{"formula": "one zirconium atom on an unsupported 1T-ZrS₂ monolayer with two sulfur vacancies, one on each side, at the closest possible distance", "case": "in its adsorbed configuration", "xc": "r²SCAN+rVV10", "remark": "this method missed its lab check", "atom-to-midplane distance of the sheet [Å]": 2.33}
{"formula": "2D SiGeSeTe sheet with the SnS prototype structure, Si and Te on the upper face and Ge and Se on the lower face", "case": "in a form that is relaxed from a start with the two planes slid opposite ways, and the metals close together between the chalcogens, on the polar form's lattice", "xc": "r²SCAN", "remark": "not checked against measurements; the gap closes away from the polar form, so it's sensitive to the k-mesh", "ΔE vs. the polar structure [meV per 4-atom cell]": -372.29}
{"formula": "a-SiO₂ slab with a trimethylsilyloxy surface density of 2.1/nm² and a surface OH density of 2.1/nm²", "case": "etch step (*O)3Si(OH) + HF(g) + HF(g) → (*O)2SiF(OH) + *OH + HF(g) (HF breaking the Si-O back bond, with a second HF as the proton's relay), Si site with initial Si-O bond lengths of 1.60, 1.61, 1.62 and 1.65 Å, cleavage of the 1.60 Å bond, 1.45 nm² surface cell", "xc": "transition-state theory on HSE06-D3(BJ)//r²SCAN+rVV10", "remark": "r2SCAN+rVV10 missed its lab check on barriers; a higher saddle may lie on the way; one patch of a glass that a learned potential made; one site of one small amorphous model; the products lie above the transition state", "base-10 logarithm of the first-order rate constant in s⁻¹ for reaction of the adsorbed reactant at 25 °C": -14.1, "base-10 logarithm of the first-order rate constant in s⁻¹ for reaction of the adsorbed reactant at 250 °C": -3.4, "base-10 logarithm of the first-order rate constant in s⁻¹ for reaction of the adsorbed reactant at 600 °C": 2.2}
{"formula": "bare Pt(111)", "case": "ordered monolayer of the carboxylic acid C11H5F17O2 (R-COOH → RCOO* + ½ H2, R = 1H,1H,2H,2H-perfluorodecyl)", "xc": "rev-vdW-DF2", "remark": "this kind of calculation missed its lab check", "energetically most favorable coverage on a per-molecule basis (out of 2.5, 3 and 3.75) [molecules/nm²]": 3.00}